DFT results

compound & symmetry & experiment & functional & shear modulus [GPa] & Young's modulus [GPa] \\
\hline
hexagonal LiSrGa$_{4}$ & P6/mmm, No. 191 & - & DFT (r2SCAN) & 24 & 61 \\
Sr4Cd3Si5 & P-6m2 & - & DFT (r2SCAN) & 31 & 77 \\
orthorhombic CdGaAsS & Pmn2$_{1}$, No. 31 & - & r2SCAN+rVV10 & 29 & 75 \\
Li11ZrAs5 & Cm & - & DFT (r2SCAN) & 28 & 67 \\
cubic Nb$_{11}$W$_{5}$ & Pm-3m, No. 221 & - & DFT (r2SCAN) & 41 & 115 \\
KLiSO4 & Pna21 & - & DFT (r2SCAN) & 17 & 44 \\
tetragonal Ti$_{3}$Tc$_{2}$Sn & P4/mmm, No. 123 & - & DFT (r2SCAN) & 78 & 203 \\
orthorhombic Y$_{3}$Au$_{7}$Si$_{4}$ & Immm, No. 71 & - & DFT (r2SCAN) & 52 & 137 \\
TiO2 & P21/m & TiO2 (rutile, P42/mnm): shear modulus 115 GPa (isotropic average); TiO2 (tetragonal): Young's modulus 280 GPa & DFT (r2SCAN) & 73 & 192 \\
monoclinic Lu$_{2}$MnTiO$_{6}$ & P2$_{1}$/c, No. 14 & - & r2SCAN+U & 78 & 204 \\
monoclinic Rh$_{2}$Pt$_{5}$ & C2/m, No. 12 & - & DFT (r2SCAN) & 93 & 247 \\
hexagonal LiFe$_{6}$Ge$_{6}$ & P6/mmm, No. 191 & - & DFT (r2SCAN) & 80 & 199 \\
hexagonal Sc$_{2}$SnP & P6$_{3}$/mmc, No. 194 & - & DFT (r2SCAN) & 50 & 124 \\
LiNbF6 & R-3 & - & DFT (r2SCAN) & 19 & 37 \\
tetragonal Sr$_{2}$CaBN$_{3}$ & P4/mmm, No. 123 & - & DFT (r2SCAN) & 27 & 73 \\
hexagonal Mg$_{2}$Cu$_{3}$Ge & P6$_{3}$/mmc, No. 194 & - & DFT (r2SCAN) & 63 & 158 \\